Computed values

Br on Ge(111) at +1% strain | LDA (remark: counted from the hydrogen-terminated face) | added surface stress -0.740 N/m